DFT results

ordered W0.5Mo0.5N (space group P3m1), (11-20) surface plane, d_slab = 8.7 Å; PW91; work function φ 4.20 eV